Compound; Symmetry; System; Method; Remark; Result
CaBiAsO6; P312, no. 149; -; BEEF-vdW; -; lowest optical phonon at the zone centre (negative if imaginary) 102.6 cm⁻¹
V6N; P-31m, no. 162; on the lattice of Mn6N; r2SCAN-L; -; density of states within about 0.2 eV of the Fermi level 1.243 states/eV per atom
LiBa4CuC2O10; I-42m, no. 121; +0.75% uniaxial strain along [100]; PBEsol; -; lowest optical phonon at the zone centre (negative if imaginary) 56.59 cm⁻¹
Co2PtNiAl2; P4mm, no. 99; -; PET-OMat-S (machine-learned potential); without LO-TO splitting; highest zone-center phonon 360 cm⁻¹
BeMg2CdTe4; P-42m, no. 111; -; SevenNet-l3i5 (machine-learned potential); -; volume 32 Å³ per atom
In2GaPAs2; Imm2; -; r2SCAN; -; computed smallest direct gap 0.478 eV
Sc3Hf2AlRh6; Immm, no. 71; -; r2SCAN+SOC; -; volume 16 Å³ per atom
PdCu2; C2/m; -; r2SCAN; -; lowest optical phonon at the zone centre (negative if imaginary) 106.2 cm⁻¹
LaAuZn2Si; Imm2; -; r2SCAN-L; doubtful: it includes the strain energy of another functional's geometry; formation energy -0.5 eV per atom
Ag4S3O3; P1, no. 1; -; r2SCAN; doubtful: the gap is so narrow that the bands may be inverted; electron effective mass 1.21 electron masses
CaMg2P2; P-3m1; -3.6% uniaxial strain along [0001]; r2SCAN; -; mean transverse strain 0.693 %
Ga4PNSb2; Pmm2, no. 25; -; r2SCAN; -; "density 5.462 g/cm³; mean distance to the nearest neighbour 2.255 Å; lattice constant a 3.930 Å; lattice constant b 7.939 Å; lattice constant c 5.528 Å; mean distance from the N site to its 4 nearest neighbours 2.096 Å"